DFT results

rhombohedral ordered Hf0.5Ti1.5CN [R-3m] by PBEsol+DMFT -> largest paramagnetic-state d-shell local moment at long times 0.112 μB, largest unscreened (instantaneous) d-shell local moment 1.470 μB, quasiparticle mass renormalization 1.131
orthorhombic NbMoB2 [Amm2] by PBEsol+DMFT -> largest paramagnetic-state d-shell local moment at long times 0.088 μB, largest unscreened (instantaneous) d-shell local moment 1.716 μB, quasiparticle mass renormalization 1.077
211 MAX phase Nb2AlC, +1.2% [11-20] uniaxial strain by PBEsol+DMFT -> largest paramagnetic-state d-shell local moment at long times 0.101 μB, largest unscreened (instantaneous) d-shell local moment 1.697 μB, quasiparticle mass renormalization 1.080
tetragonal Fe4Pt5Ni [P4/mmm], pressurized to 1.5 GPa by PBEsol+DMFT -> largest paramagnetic-state d-shell local moment at long times 2.648 μB, largest unscreened (instantaneous) d-shell local moment 2.860 μB
orthorhombic perovskite strontium molybdate(IV) [Imma], biaxial ε∥ = -0.8%, (001) plane by PBEsol+DMFT -> largest paramagnetic-state d-shell local moment at long times 0.485 μB, largest unscreened (instantaneous) d-shell local moment 1.763 μB, quasiparticle mass renormalization 1.511
Ag2CoSnS4 [I-4], +1% biaxial strain in the (001) plane, other dimensions held by PBEsol+DMFT -> largest paramagnetic-state d-shell local moment at long times 2.788 μB, largest unscreened (instantaneous) d-shell local moment 2.840 μB
trigonal ordered W0.25Mo0.75S1.75Se0.25 [P3m1] by PBEsol+DMFT -> largest paramagnetic-state d-shell local moment at long times 0.073 μB, largest unscreened (instantaneous) d-shell local moment 1.735 μB
BaMn2Ge2 [I4/mmm], +2% biaxial strain in the (001) plane, other dimensions held by PBEsol+DMFT -> largest paramagnetic-state d-shell local moment at long times 2.634 μB, largest unscreened (instantaneous) d-shell local moment 3.058 μB
orthorhombic Ti3Pt3Ge2Si [Imm2], biaxial ε∥ = -1.6%, (001) plane by PBEsol+DMFT -> largest paramagnetic-state d-shell local moment at long times 0.037 μB, largest unscreened (instantaneous) d-shell local moment 1.575 μB
tetragonal TmMn2Sn2 [I4/mmm] by PBEsol+DMFT -> largest paramagnetic-state d-shell local moment at long times 3.053 μB, largest unscreened (instantaneous) d-shell local moment 3.318 μB
orthorhombic ZrNb3Si2 [Fmm2] by PBEsol+DMFT -> largest paramagnetic-state d-shell local moment at long times 0.117 μB, largest unscreened (instantaneous) d-shell local moment 1.746 μB, quasiparticle mass renormalization 1.085
Li2CrBr4 [C2/m], -0.8% biaxial strain in the (010) plane by PBEsol+DMFT -> largest paramagnetic-state d-shell local moment at long times 3.988 μB, largest unscreened (instantaneous) d-shell local moment 4.044 μB